Computed values

* CH3C(CH)O adsorbed on the Cu (111) facet: rev-vdW-DF2 net QTAIM charge on the adsorbate -0.73 e, work-function difference between the surface with and without the adsorbate, one adsorbate per 0.9 nm² -0.44 eV, upper end of the adsorbate's harmonic vibrational spectrum 3050 cm^-1
* adsorbed cyclo-C(CH3)(O)CHCHCHCHCH on the (110) surface of molybdenum: rev-vdW-DF2 net QTAIM charge on the adsorbate -1.63 e, work-function difference between the surface with and without the adsorbate, one adsorbate per 1.12 nm² -0.77 eV, upper end of the adsorbate's harmonic vibrational spectrum 3052 cm^-1
* NiCp2 adsorbed on bare cubic TaN(100), distorted, coverage 0.65 per nm², intact: r2SCAN+rVV10 (remark: partly dissociated, with a bond stretched by over 18%; the thin slab distorts; the surface is metastable, as it has a lower form) net atoms-in-molecules (Bader) charge on the adsorbate -0.94 e, Φ(with adsorbate) − Φ(without adsorbate) -0.12 eV, absolute net spin population of the adsorbate from Hirshfeld analysis 0.02 μ_B
* Ti(N(CH3)2)2Cl adsorbed on Al-terminated Al3Ti(110): rev-vdW-DF2 net QTAIM charge on the adsorbate -0.79 e, work-function difference between the surface with and without the adsorbate, one adsorbate per 1.4 nm² -0.60 eV, upper end of the adsorbate's harmonic vibrational spectrum 2995 cm^-1
* ring-C6 adsorbed on Al/Sc-terminated Al3Sc(111), ring-C6: a ring of bare carbon atoms: rev-vdW-DF2 net QTAIM charge on the adsorbate -4.54 e, work-function difference between the surface with and without the adsorbate, one adsorbate per 1.16 nm² 0.36 eV, upper end of the adsorbate's harmonic vibrational spectrum 1174 cm^-1
* RuO(EtCp) adsorbed on Ru(10-15): rev-vdW-DF2 net QTAIM charge on the adsorbate -1.01 e, work-function difference between the surface with and without the adsorbate, one adsorbate per 1.35 nm² -0.65 eV, upper end of the adsorbate's harmonic vibrational spectrum 3093 cm^-1
* pyridine adsorbed on hydroxylated monoclinic HfO2(001), with 7.6 bridging OH per nm², coverage 0.95 × 10¹⁴ cm⁻², molecular state: r2SCAN+rVV10 net atoms-in-molecules (Bader) charge on the adsorbate 0.07 e, adsorbate-induced shift of the vacuum level -1.20 eV
* C atom adsorbed on the Co/Si-terminated (100) surface of CoSi: rev-vdW-DF2 (remark: the surface itself rearranges) net QTAIM charge on the adsorbate -1.89 e, work-function difference between the surface with and without the adsorbate, one adsorbate per 1.17 nm² 0.02 eV, upper end of the adsorbate's harmonic vibrational spectrum 859 cm^-1
* HfCl4 adsorbed on diamond(111), with one H on each top C atom, coverage 1.14 per nm², intact: r2SCAN+rVV10 net atoms-in-molecules (Bader) charge on the adsorbate -0.02 e, adsorbate-induced shift of the vacuum level 0.03 eV
* P2 on Ni-terminated delta-Ni2Si(100) (axes b < a < c): rev-vdW-DF2 net QTAIM charge on the adsorbate -0.33 e, work-function difference between the surface with and without the adsorbate, one adsorbate per 1.05 nm² 0.16 eV, upper end of the adsorbate's harmonic vibrational spectrum 334 cm^-1
* cyclo-C(CH2CH3)CH2CH2CHCH/NiAl(110) (Al/Ni termination): rev-vdW-DF2 net QTAIM charge on the adsorbate -0.57 e, work-function difference between the surface with and without the adsorbate, one adsorbate per 0.94 nm² -0.56 eV, upper end of the adsorbate's harmonic vibrational spectrum 3080 cm^-1
* Ni(dmap) adsorbed on Si-terminated NiSi2(111), dmap: 1-dimethylamino-2-propoxide: rev-vdW-DF2 net QTAIM charge on the adsorbate -0.83 e, work-function difference between the surface with and without the adsorbate, one adsorbate per 1.15 nm² -1.18 eV, upper end of the adsorbate's harmonic vibrational spectrum 3042 cm^-1
* Ir(C2H4)Cp adsorbed on Ir(211): rev-vdW-DF2 net QTAIM charge on the adsorbate 0.03 e, work-function difference between the surface with and without the adsorbate, one adsorbate per 1.09 nm² -1.17 eV, upper end of the adsorbate's harmonic vibrational spectrum 3108 cm^-1
* HBr adsorption complex on clean Ni(111), coverage 1.20 × 10¹⁴ cm⁻², molecular state: r2SCAN+rVV10 (remark: at best metastable, as a reacted form is lower in r2SCAN+rVV10) net atoms-in-molecules (Bader) charge on the adsorbate 0.06 e, Φ(with adsorbate) − Φ(without adsorbate) -0.60 eV, absolute net spin population of the adsorbate from Hirshfeld analysis 0.02 μ_B
* HfCp(NMe2)3 adsorbed on bare CoSi2(111), ending in a Si-Co-Si trilayer, coverage 0.91 per nm², intact: r2SCAN+rVV10 net atoms-in-molecules (Bader) charge on the adsorbate -0.72 e, Φ(with adsorbate) − Φ(without adsorbate) -2.13 eV
* SiClF adsorbate on the silicon-terminated (111) face of C54-structured TiSi2 already covered by 17.6 additional silicon atoms per square nanometer, surface cell area 1.36 nm²: rev-vdW-DF2 (remark: the surface itself rearranges; the layer rearranges into a lower form than its reference; the layer has a lower arrangement that the search missed; the search may have missed a lower arrangement of the layer) net QTAIM charge on the adsorbate -0.14 e, change in surface work function after adsorption 0.35 eV, upper end of the adsorbate's harmonic vibrational spectrum 816 cm^-1
* CH3CH2CH2CH adsorbed on the Si-terminated NbSi2(10-12) surface: rev-vdW-DF2 net QTAIM charge on the adsorbate -1.28 e, work-function difference between the surface with and without the adsorbate, one adsorbate per 1.53 nm² -0.34 eV, upper end of the adsorbate's harmonic vibrational spectrum 3010 cm^-1
* CH3N(CH2)CH2CN(CH3)CH3 adsorbed on the Co (0001) facet: rev-vdW-DF2 net QTAIM charge on the adsorbate -0.66 e, work-function difference between the surface with and without the adsorbate, one adsorbate per 0.85 nm² -1.86 eV, upper end of the adsorbate's harmonic vibrational spectrum 3008 cm^-1
* atomic F adsorbed on Si(111), with one CH3 on each top Si atom, coverage 0.87 per nm²: r2SCAN+rVV10 (remark: a bond of the surface opens) net atoms-in-molecules (Bader) charge on the adsorbate -0.90 e, adsorbate-induced shift of the vacuum level 0.16 eV, absolute net spin population of the adsorbate from Hirshfeld analysis 0.01 μ_B
* dicobalt hexacarbonyl tert-butylacetylene adsorbed on amorphous Si3N4 with 4.3 NH2 and 4.3 NH per nm², coverage 0.43 × 10¹⁴ cm⁻², molecular state: r2SCAN+rVV10 (remark: one small patch, and a learned potential made the glass; the surface is metastable, as it has a lower form) net atoms-in-molecules (Bader) charge on the adsorbate -0.04 e, adsorbate-induced shift of the vacuum level 0.22 eV
* SiH2I adsorbed on Ru/Si-terminated CsCl-type RuSi(110) precovered with 6.2 CO per nm², surface cell area 0.97 nm²: rev-vdW-DF2 net QTAIM charge on the adsorbate 0.08 e, change in surface work function after adsorption -0.08 eV, upper end of the adsorbate's harmonic vibrational spectrum 2092 cm^-1
* CH3CH2CH2CH adsorbed on the (010) surface of ScSi with mixed Sc/Si termination (lattice parameters c < a < b): rev-vdW-DF2 (remark: the program warned about an electronic state) net QTAIM charge on the adsorbate -1.36 e, work-function difference between the surface with and without the adsorbate, one adsorbate per 1.16 nm² -0.11 eV, upper end of the adsorbate's harmonic vibrational spectrum 2997 cm^-1
* HCl adsorbed on an α-cristobalite SiO2(101) slab carrying 4.9 Cl per nm², coverage 0.61 × 10¹⁴ cm⁻², molecular state: r2SCAN+rVV10 net atoms-in-molecules (Bader) charge on the adsorbate -0.01 e, adsorbate-induced shift of the vacuum level 0.05 eV
* MeOH adsorbed on Ge(100)-(2×1), with one Cl on each dimer atom, coverage 0.78 per nm², intact: r2SCAN+rVV10 net atoms-in-molecules (Bader) charge on the adsorbate -0.01 e, adsorbate-induced shift of the vacuum level -0.39 eV